DFT results

Ti$_{15}$S$_{28}$ (space group P312); r2SCAN+rVV10; net spin moment: 0.00 μ_B/atom